Q: What does r²SCAN give for cubic RuTi₄Ge [F4̄3m, cubic]?
A: The mean atomic volume is 16.7 A^3/atom.